Computed values

r2SCAN+rVV10 predicts that a freestanding (011)-oriented HfO2 thin film 8 cation layers thick, cut from the ferroelectric orthorhombic Pca2_1 phase (polar axis c, with 1 × (OH⁻ added on the positive face and H⁺ added on the negative face) per 37 Å² cell) (remark: not checked against measurements; sensitive to the arrangement of H; the k-mesh can miss a band edge) has an EA (bulk band edge, positive polar face) of 2.49 eV and a χ (bulk CBM, P⁻ surface) of 1.17 eV.

one-shot HSE06 on r2SCAN+rVV10 orbitals and geometries gives a freestanding (001)-oriented ZrO2 thin film 6 cation layers thick, cut from the ferroelectric orthorhombic Pca2_1 phase (polar axis c, with 1 × (Cl⁻ added on the positive face and H⁺ added on the negative face) per 27 Å² cell) (remark: not checked against measurements; sensitive to the arrangement of H; the k-mesh can miss a band edge) an EA (bulk band edge, positive polar face) of 2.31 eV and a χ (bulk CBM, P⁻ surface) of 2.00 eV.

r2SCAN+rVV10 predicts that a free-standing (001) film of 5 cation layers cut from antipolar orthorhombic (Pbca) Hf0.5Zr0.5O2 (indexed on a 10.0 × 5.2 × 5.1 Å cell, Hf and Zr in alternate planes, bare) (remark: not checked against measurements; the k-mesh can miss a band edge) has an E_vac − E_CBM(bulk) averaged over both faces of 2.80 eV.